When V<sub>2</sub>MoRu<sub>3</sub> [P4/mmm, No. 123] is calculated with PBEsol, the formation enthalpy is -0.12 eV per atom.